compound & space group & case & method & remark & result \\
\hline
ordered Mg$_{0.125}$Zn$_{0.875}$O & Cm & +1.6% (100) biaxial strain, out-of-plane dimension fixed & PET-OMAD-S+D3(BJ) (machine-learned potential) & - & elastic strain energy 5.604 meV/atom; average of the two in-plane principal stresses (tension taken as positive) 4.717 GPa \\
W4SeTe7 & Pm & +0.8% uniaxial strain along [100] & r2SCAN+rVV10 & - & elastic strain energy 0.660 meV/atom; σ (uniaxial, tension positive) 1.058 GPa \\
marcasite rhodium pernitride & - & uniaxially strained by +1.6% along [010], zero transverse strain & r2SCAN meta-GGA & doubtful & elastic strain energy 4.212 meV/atom \\
C3H9ClSi & P21/m & +3.6% shear strain between [001] and [010] & r2SCAN+D3(BJ) & - & elastic strain energy 0.138 meV/atom; tangential stress 0.124 GPa \\
KSmSe$_2$ & R$\bar{3}$m & -2% [11$\bar{2}$0] uniaxial strain & PET-OMat-S (machine-learned potential) & - & elastic strain energy 2.371 meV/atom; σ (uniaxial, tension positive) -1.223 GPa \\
FeCoPd$_4$Ni$_{10}$ & C2/m & -0.5% [010] uniaxial strain & EAM (force field) & - & elastic strain energy 0.140 meV/atom; σ (uniaxial, tension positive) -0.725 GPa \\
Ni6BBi2 & Fm-3m & -1% uniaxial strain along [110] & PET-OMAD-S (machine-learned potential) & - & elastic strain energy -0.075 meV/atom; σ (uniaxial, tension positive) -0.390 GPa \\
Ca$_4$Sb$_2$S & I$\bar{4}$2d & +1% (001) biaxial strain, out-of-plane dimension fixed & SevenNet-0 (machine-learned potential) & - & elastic strain energy 1.592 meV/atom; average of the two in-plane principal stresses (tension taken as positive) 0.854 GPa \\